Computed values

We ran r2SCAN on Ta$_2$Nb$_3$Au (space group P4/mmm, No. 123) and found that its mean Bader basin volume (Ta) is 18.2 Å³, its mean Bader basin volume (Nb) is 16.4 Å³ and its mean Bader basin volume (Au) is 21.9 Å³. When Ni$_5$Ga$_2$Si (space group I4/mmm, No. 139) is calculated with r2SCAN, the states at the Fermi level per eV per atom of its element (Ni 3d) is 0.46, the states at the Fermi level per eV per atom of its element (Ga 4s) is 0.026, the states at the Fermi level per eV per atom of its element (Ga 4p) is 0.22 and the states at the Fermi level per eV per atom of its element (Si 3p) is 0.24. We ran r2SCAN on LaPd6As4 (space group P-6m2) and found that its wavelength (dip in reflectance) is 500 nm and its reflectance (dip in reflectance) is 39 %. We ran r2SCAN on Sc$_6$Co$_2$Au (space group Immm, No. 71) and found that its volume is 19 Å³/atom. We ran r²SCAN+rVV10 on Ba$_2$InNpS$_6$ (space group P2$_1$/c, No. 14) and found that its sizes of spin moments (with spin-orbit coupling, Np) is 2.13 μB and its net spin moment (with spin-orbit coupling) is 1.89 μB per formula unit. We ran r2SCAN on PrAgAs2 (space group Pnma) and found that its elastic constant (C11) is 115 GPa, its elastic constant (C12) is 52.9 GPa, its elastic constant (C13) is 49.6 GPa, its elastic constant (C22) is 151 GPa, its elastic constant (C23) is 56.3 GPa and its elastic constant (C33) is 139 GPa. We ran r2SCAN on RbIn3Cr2O8(OH)6 (space group R-3m) and found that its bulk over shear modulus is 1.44, its longitudinal sound speed is 4.31 km/s, its transverse sound speed is 2.59 km/s, its mean sound speed is 2.86 km/s, its Debye temperature is 369 K and its minimum lattice thermal conductivity is 0.99 W/(m K). We ran r²SCAN+rVV10 on Bi$_2$In$_4$S$_9$ (space group P2$_1$/m, No. 11) and found that its shear modulus is 21.9 GPa, its Young's modulus is 55.2 GPa, its Poisson ratio is 0.26, its density is 5.50 g/cm³, its hydrostatic bulk modulus is 36.0 GPa and its universal anisotropy index is 0.59. When Rb$_4$U$_5$O$_{16}$Cl$_2$ (space group P2$_1$/c, No. 14) is calculated with r2SCAN, the formation energy is -3.0 eV/atom. When Fe13Ge2 (space group P-1) is calculated with r2SCAN, the log moment slope with log volume is 0.71 and the hydrostatic bulk modulus is 157 GPa. When ordered Hg$_{0.5}$Zn$_{0.5}$Te (space group P-4m2, No. 115) is calculated with GW (G0W0@r²SCAN), the theoretical band gap is 1.0 eV. We ran r2SCAN on Sc4GaTeSe2 (space group P2/m) and found that its interband ε2 (0.5 eV) is 17, its interband ε2 (0.75 eV) is 20, its interband ε2 (1 eV) is 19, its interband ε2 (1.25 eV) is 17, its interband ε2 (1.5 eV) is 15 and its interband ε2 (2 eV) is 10. We ran r²SCAN+rVV10 on CsRb(SeH)$_2$ (space group Pm, No. 6) and found that its electron mass (at 16° from [10−1]) is 0.34 m_e, its electron mass (along b) is 0.35 m_e and its electron mass (at 10° from [101]) is 0.49 m_e. When Ba2S3 (space group Cm) is calculated with r²SCAN+rVV10, the volume is 31 Å³/atom. When Zr$_2$CoBi (space group P2$_1$/m, No. 11) is calculated with r2SCAN (remark: metallic, and in good metals electrons carry most of the heat), the bulk over shear modulus is 1.89, the longitudinal sound speed is 4.46 km/s, the transverse sound speed is 2.49 km/s, the mean sound speed is 2.77 km/s, the Debye temperature is 299 K and the minimum lattice thermal conductivity is 0.69 W/(m K). We ran r2SCAN on YMg$_4$Ir (space group Pmma, No. 51) and found that its interband ε2 (0.5 eV) is 61, its interband ε2 (0.75 eV) is 59, its interband ε2 (1 eV) is 44, its interband ε2 (1.25 eV) is 33, its interband ε2 (1.5 eV) is 24 and its interband ε2 (2 eV) is 13. We ran r2SCAN on Ti4ZnAl4 (space group I4/mmm) and found that its volume is 16 Å³/atom. When Sc$_5$ZrIr$_4$ (space group P4/mmm, No. 123) is calculated with r2SCAN, the absorption of a small sphere in water (400 to 700 nm) is 22 μm²/μm³ and the absorption of a small sphere in water (700 to 1350 nm) is 4.1 μm²/μm³. When Ag3MnSc3S8 (space group R-3m) is calculated with r2SCAN, the bulk over shear modulus is 4.67, the longitudinal sound speed is 4.57 km/s, the transverse sound speed is 1.87 km/s, the mean sound speed is 2.11 km/s, the Debye temperature is 231 K and the minimum lattice thermal conductivity is 0.62 W/(m K). When BaAg6Zn2 (space group P4/mmm) is calculated with r2SCAN, the states at the Fermi level is 0.41 per eV per atom. When SrMg$_2$Pd$_3$ (space group P6/mmm, No. 191) is calculated with r2SCAN, the quadrupole coupling size (Mg) is 9.89 MHz, the highest NQR line (Mg) is 2.97 MHz, the field gradient Vzz (Pd) is -10.1 ×10²¹ V/m², the field gradient's asymmetry (Pd) is 0.88, the quadrupole coupling size (Pd) is 161 MHz and the highest NQR line (Pd) is 43.3 MHz. We ran r2SCAN on Au$_3$Sn$_4$ (space group C2/m, No. 12) and found that its states at Fermi level with spin-orbit coupling is 0.34 per eV per atom. We ran r2SCAN on La$_4$ScAg (space group P4/mmm, No. 123) and found that its permittivity at 633 nm (ε1) is -9.3 and its permittivity at 633 nm (ε2) is 21. When HfMoC2 (space group R3m) is calculated with r2SCAN, the mean Bader charge (Hf) is 1.99 e, the mean Bader charge (Mo) is 1.37 e and the mean Bader charge (C) is -1.68 e.